First-principles data

1. non-crystalline In–Ga–Zn oxide with [In]:[Ga]:[Zn] = 4:2:3, O atom (bonded to 2 In and 1 Zn; 3.92 Å from the defect) at an O vacancy holding two H (charge +2; as one H on metal and a hydroxyl; the missing O was bonded to 1 In, 1 Ga and 2 Zn; nearest metals Ga at 1.8 Å, Zn at 2.1 Å, In at 2.5 Å, Zn at 2.9 Å and Zn at 3.5 Å): r2SCAN (remark: not checked against measurements; a learned potential made the glass; without the cell's charged background, about 0.2 eV higher per unit of positive charge; with the core hole its sign may differ) initial-state O 1s binding-energy shift (relative to its element's mean in the defect-free film) 0.29 eV, initial-state O 1s binding-energy shift (relative to the same atom without the defect) 0.14 eV
2. non-crystalline In–Ga–Zn oxide with [In]:[Ga]:[Zn] = 1:1:4, O atom (bonded to 1 Ga and 3 Zn; 2.71 Å from the defect) at interstitial H (charge -1; as a hydroxyl; nearest metals Zn at 2.5 Å, In at 2.5 Å, Zn at 2.6 Å, Zn at 2.6 Å and In at 2.7 Å): r2SCAN (remark: not checked against measurements; a learned potential made the glass; it may ionize in a larger cell; metals trap two of the electrons, and in HSE06 such forms are almost never as stable as charge +1; includes a lasting rearrangement of the glass; without the cell's charged background, about 0.2 eV higher per unit of positive charge; with the core hole its sign may differ) initial-state O 1s binding-energy shift (relative to its element's mean in the defect-free film) 0.41 eV, initial-state O 1s binding-energy shift (relative to the same atom without the defect) -0.12 eV
3. amorphous In-Ga-Zn oxide (In:Ga:Zn = 2:1:1), O atom (bonded to 4 In; 3.87 Å from the defect) at interstitial H (charge -1; as a hydroxyl; nearest metals Ga at 2.4 Å, In at 2.7 Å, In at 2.7 Å, In at 2.8 Å and In at 2.8 Å): r2SCAN (remark: not checked against measurements; a learned potential made the glass; metals trap two of the electrons, and in HSE06 such forms are almost never as stable as charge +1; without the cell's charged background, about 0.2 eV higher per unit of positive charge; with the core hole its sign may differ) initial-state O 1s binding-energy shift (relative to its element's mean in the defect-free film) 0.11 eV, initial-state O 1s binding-energy shift (relative to the same atom without the defect) -0.29 eV
4. non-crystalline In–Ga–Zn oxide with [In]:[Ga]:[Zn] = 1:4:1, O atom (bonded to 3 Ga; 3.97 Å from the defect) at an O vacancy (charge +2; the missing O was bonded to 3 Ga; nearest metals Ga at 1.8 Å, Ga at 2.1 Å, Ga at 2.3 Å, In at 2.8 Å and Ga at 3.3 Å): r2SCAN (remark: not checked against measurements; a learned potential made the glass; includes a lasting rearrangement of the glass; without the cell's charged background, about 0.2 eV higher per unit of positive charge; with the core hole its sign may differ) initial-state O 1s binding-energy shift (relative to its element's mean in the defect-free film) 0.53 eV, initial-state O 1s binding-energy shift (relative to the same atom without the defect) 0.81 eV
5. non-crystalline In–Ga–Zn oxide with [In]:[Ga]:[Zn] = 1:3:6, O atom (of a hydroxyl; neighbours Zn at 2.03 Å (which has 4 O), Zn at 2.11 Å (5 O), In at 2.28 Å (5 O); H at 1.002 Å; 1.0 Å from the defect) at interstitial H (charge +1; as a hydroxyl; nearest metals Zn at 2.4 Å, Zn at 2.5 Å, Zn at 2.7 Å, Ga at 2.9 Å and In at 2.9 Å): r2SCAN (remark: not checked against measurements; a learned potential made the glass; without the cell's charged background, about 0.2 eV higher per unit of positive charge; with the core hole its sign may differ) initial-state O 1s binding-energy shift (relative to its element's mean in the defect-free film) 1.02 eV, initial-state O 1s binding-energy shift (relative to the same atom without the defect) 1.70 eV
6. a-In-Zn-O (cation ratio In:Zn = 1:3), O atom (bonded to 4 Zn; 3.04 Å from the defect) at interstitial H (charge -1; as H on metal; nearest metals Zn at 1.6 Å, Zn at 1.7 Å, Zn at 2.6 Å, Zn at 2.6 Å and Zn at 2.8 Å): r2SCAN (remark: not checked against measurements; a learned potential made the glass; usually not the lowest form at this charge; includes a lasting rearrangement of the glass; without the cell's charged background, about 0.2 eV higher per unit of positive charge; with the core hole its sign may differ) initial-state O 1s binding-energy shift (relative to its element's mean in the defect-free film) -0.12 eV, initial-state O 1s binding-energy shift (relative to the same atom without the defect) -0.07 eV
7. a-In-Ga-O (cation ratio In:Ga = 3:1), O atom (bonded to 2 In and 1 Ga; 1.77 Å from the defect) at interstitial H (charge -1; as a hydroxyl; nearest metals In at 2.6 Å, In at 2.8 Å, In at 2.8 Å, In at 2.9 Å and Ga at 3.0 Å): r2SCAN (remark: not checked against measurements; a learned potential made the glass; the structure isn't a minimum in HSE06; it may ionize in a larger cell; metals trap two of the electrons, and in HSE06 such forms are almost never as stable as charge +1; includes a lasting rearrangement of the glass; without the cell's charged background, about 0.2 eV higher per unit of positive charge; with the core hole its sign may differ) initial-state O 1s binding-energy shift (relative to its element's mean in the defect-free film) 0.27 eV, initial-state O 1s binding-energy shift (relative to the same atom without the defect) -0.01 eV
8. non-crystalline In–Ga–Zn oxide with [In]:[Ga]:[Zn] = 2:2:1, O atom (bonded to 3 In; 3.28 Å from the defect) at interstitial H (charge +1; as a hydroxyl; nearest metals In at 2.3 Å, In at 2.6 Å, In at 2.7 Å, In at 2.7 Å and Ga at 3.0 Å): r2SCAN (remark: not checked against measurements; a learned potential made the glass; includes a lasting rearrangement of the glass; without the cell's charged background, about 0.2 eV higher per unit of positive charge; with the core hole its sign may differ) initial-state O 1s binding-energy shift (relative to its element's mean in the defect-free film) -0.57 eV, initial-state O 1s binding-energy shift (relative to the same atom without the defect) 0.06 eV
9. amorphous Ga-Zn oxide (Ga:Zn = 5:1), O atom (bonded to 3 Ga; 2.84 Å from the defect) at an O vacancy holding two H (charge 0; as two H on metals; the missing O was bonded to 2 Ga and 2 Zn; nearest metals Zn at 1.8 Å, Ga at 2.0 Å, Ga at 2.1 Å, Zn at 2.3 Å and Ga at 3.3 Å): r2SCAN (remark: not checked against measurements; a learned potential made the glass; with the core hole its sign may differ) initial-state O 1s binding-energy shift (relative to its element's mean in the defect-free film) -0.18 eV, initial-state O 1s binding-energy shift (relative to the same atom without the defect) 0.03 eV
10. amorphous In-Ga-Zn oxide (In:Ga:Zn = 3:1:2), O atom (bonded to 2 In and 1 Zn; 3.30 Å from the defect) at an O vacancy holding one H (charge -1; as H on metal; the missing O was bonded to 1 In, 1 Ga and 2 Zn; nearest metals Zn at 1.9 Å, Ga at 1.9 Å, Zn at 2.4 Å, In at 3.2 Å and Ga at 3.4 Å): r2SCAN (remark: not checked against measurements; a learned potential made the glass; it may ionize in a larger cell; metals trap two of the electrons, and in HSE06 such forms are almost never as stable as charge +1; without the cell's charged background, about 0.2 eV higher per unit of positive charge; with the core hole its sign may differ) initial-state O 1s binding-energy shift (relative to its element's mean in the defect-free film) -0.59 eV, initial-state O 1s binding-energy shift (relative to the same atom without the defect) 0.12 eV
11. low-density a-InGaZnO₄ (ρ = 5.24 g/cm³), O atom (bonded to 2 Ga and 1 Zn; 2.56 Å from the defect) at an O vacancy holding one H (charge -1; as H on metal; the missing O was bonded to 1 Ga and 2 Zn; nearest metals Zn at 1.3 Å, Zn at 1.6 Å, Ga at 1.7 Å, In at 3.1 Å and Zn at 3.5 Å): r2SCAN (remark: not checked against measurements; a learned potential made the glass; metals trap two of the electrons, and in HSE06 such forms are almost never as stable as charge +1; without the cell's charged background, about 0.2 eV higher per unit of positive charge; with the core hole its sign may differ) initial-state O 1s binding-energy shift (relative to its element's mean in the defect-free film) -0.58 eV, initial-state O 1s binding-energy shift (relative to the same atom without the defect) -0.03 eV
12. non-crystalline In–Ga–Zn oxide with [In]:[Ga]:[Zn] = 3:1:1, O atom (bonded to 3 In and 1 Zn; 3.25 Å from the defect) at an O vacancy (charge +2; the missing O was bonded to 2 In and 2 Zn; nearest metals In at 2.2 Å, In at 2.3 Å, Zn at 2.4 Å, Zn at 2.8 Å and Zn at 3.0 Å): r2SCAN (remark: not checked against measurements; a learned potential made the glass; without the cell's charged background, about 0.2 eV higher per unit of positive charge; with the core hole its sign may differ) initial-state O 1s binding-energy shift (relative to its element's mean in the defect-free film) -0.07 eV, initial-state O 1s binding-energy shift (relative to the same atom without the defect) 0.19 eV